Computed values

Q: What does DFT (r2SCAN) give for Cs2BaPuO6 [Fm-3m]?
A: The r2SCAN electronic dielectric constant is 3.83.

Q: What does DFT (r2SCAN) give for LiLuW2O8 [P2/c]?
A: The r2SCAN electronic dielectric constant is 4.22.

Task: estimate the DFT (r2SCAN) result for Li4VO4F [P21].
Answer: r2SCAN electronic dielectric constant 2.80

Task: estimate the DFT (r2SCAN) result for Ba3Au2O6 [Pmmm].
Answer: r2SCAN electronic dielectric constant 4.15

Task: estimate the DFT (r2SCAN) result for vacancy-ordered double perovskite Rb2HfCl6 [Fm-3m].
Answer: r2SCAN electronic dielectric constant 2.88

Task: estimate the DFT (r2SCAN) result for Bi2TeO6 [Cmce].
Answer: r2SCAN electronic dielectric constant 5.42

Q: What does DFT (r2SCAN) give for MgIn2S4 [I-4]?
A: The r2SCAN electronic dielectric constant is 4.84.

Q: What does DFT (r2SCAN) give for Sr2RhH5 [I4mm]?
A: The r2SCAN electronic dielectric constant is 6.61.

Q: What does DFT (r2SCAN) give for vacancy-ordered double perovskite Cs2SnBr6 [Fm-3m]?
A: The r2SCAN electronic dielectric constant is 3.37.

Q: What does DFT (r2SCAN) give for Rb2TeBr2F4 [I4/mmm]?
A: The r2SCAN electronic dielectric constant is 2.96.

Task: estimate the DFT (r2SCAN) result for CsVCl6 [R-3m].
Answer: r2SCAN electronic dielectric constant 4.68

Task: estimate the DFT (r2SCAN) result for TlInCl2 [Pnma].
Answer: r2SCAN electronic dielectric constant 5.42

Q: What does DFT (r2SCAN) give for Be4TeSe3 [I-42m]?
A: The r2SCAN electronic dielectric constant is 6.00.

Task: estimate the DFT (r2SCAN) result for Na3Y2GaO6 [C2/m].
Answer: r2SCAN electronic dielectric constant 3.41

Q: What does DFT (r2SCAN) give for Sr2NiH4 [P-3m1]?
A: The r2SCAN electronic dielectric constant is 13.76.

Q: What does DFT (r2SCAN) give for Li5Lu5Mg2O12 [F222]?
A: The r2SCAN electronic dielectric constant is 3.63.

Task: estimate the DFT (r2SCAN) result for CsLaTe2 [R-3m].
Answer: r2SCAN electronic dielectric constant 5.51

Task: estimate the DFT (r2SCAN) result for K3P7S19 [P21].
Answer: r2SCAN electronic dielectric constant 4.71

Q: What does DFT (r2SCAN) give for spinel CdIn2Se4?
A: The r2SCAN electronic dielectric constant is 8.02.

Q: What does DFT (r2SCAN) give for chalcopyrite CuGaS2 [I-42d]?
A: The r2SCAN electronic dielectric constant is 7.41.
Experiment gives CuGaS2 (I-42d) an electronic permittivity of 6.15 (298 K).

Q: What does DFT (r2SCAN) give for LuYO2I2 [Pmma]?
A: The r2SCAN electronic dielectric constant is 4.54.

Q: What does DFT (r2SCAN) give for BaAuSeF [Cmme]?
A: The r2SCAN electronic dielectric constant is 5.40.

Task: estimate the DFT (r2SCAN) result for LaAgOTe [P4/nmm].
Answer: r2SCAN electronic dielectric constant 7.52

Task: estimate the DFT (r2SCAN) result for SrB4O7 [Pmn21].
Answer: r2SCAN electronic dielectric constant 3.03